Simulation summary

compound, space group, functional, magnetization M [μ_B/atom]
MoCd6, Fm-3m, DFT (LDA), 0.00